Calculated properties

- PtZn2Ga (space group P63/mmc), neutral Zn vacancy, Zn-rich: r2SCAN formation enthalpy 0.91 eV
- Y3CuO6 (space group P-1, no. 2), neutral O vacancy (V(O)), under oxygen-rich conditions: r2SCAN formation enthalpy 2.19 eV
- AcTe (space group Fm-3m, no. 225), neutral Te vacancy (V(Te)), under tellurium-rich conditions: r²SCAN+rVV10 formation enthalpy 4.33 eV
- Zr4CuN2 (space group I4/mmm, no. 139), neutral N vacancy (V(N)), under nitrogen-rich conditions: r2SCAN formation enthalpy 4.09 eV
- Ba3Mo2O9 (space group R-3c, no. 167), neutral Mo vacancy (V(Mo)), under molybdenum-rich conditions: r2SCAN formation enthalpy 11.84 eV
- Nb3N2 (space group C2/m, no. 12), neutral N vacancy (V(N)), under nitrogen-rich conditions: r2SCAN formation enthalpy 1.97 eV
- ErCuW2O8 (space group P-1, no. 2), neutral O vacancy (V(O)), under oxygen-rich conditions: HSE06 formation enthalpy 4.45 eV
- Ga2GeO5 (space group Pnnm, no. 58), neutral O vacancy (V(O)), under oxygen-rich conditions: HSE06 formation enthalpy 3.47 eV